crystal, space group, method, formation energy [eV per atom]
CsK2LiCl4, Cmmm, MACE-MPA-0 (machine-learned potential), -1.95
CoCuNi2, P2/m, GGA-PBEsol, 0.06